Calculated properties

Ag₂AuTlTiS₄ [P4̄2m]
functional: PET-OMat-S (machine-learned potential)
remark: doubtful: the cell and its end members may not have kept one structure
ΔH_mix relative to Ag₃TlTiS₄ (P4̄3m) and Au₃TlTiS₄ (P4̄3m): -1.563 meV/atom